Calculated properties

3C-SiC (F-43m, #216), complex formed by boron incorporated on the silicon sublattice and a silicon vacancy, 3C polytype, charge -1, spin 1, about Cs symmetry, nucleus: Si with 4 C at 1.84 to 1.90 Å, 3.73 Å from the atom with the most spin, mean of 2 alike by hybrid DFT (HSE06) (remark: the ground state is unsure; may be spin-contaminated; the isotropic part lacks core polarization) -> isotropic ²⁹Si hyperfine coupling a 15.1 MHz, axial ²⁹Si hyperfine coupling b (A∥ = a + 2b) 0.40 MHz
diamond cubic Si (Fd-3m), interstitial Rh, charge +1, spin 1, about Td symmetry, nucleus: Si with 4 Si at 2.36 Å, 6.08 Å from the atom with the most spin, mean of 24 alike by hybrid DFT (HSE06) (remark: the isotropic part lacks core polarization) -> isotropic ²⁹Si hyperfine coupling a -0.54 MHz, axial ²⁹Si hyperfine coupling b (A∥ = a + 2b) -0.43 MHz